Calculated properties

Within r2SCAN + T-matrix and Boltzmann transport, Sr on Si's site in 3C-SiC (space group F-43m) (charge +2, 2 unpaired electrons, no free-carrier scattering, 1e20 defects/cm³) (remark: this method missed its lab check on dopants that give free carriers; the defect's scattering is probably a little low; leaves out scattering by the defect's spin or reorientation; may not be converged in the phonon mesh) is found to have a lattice thermal conductivity at 300 K with defect scattering from force-constant changes only of 199 W m-1 K-1.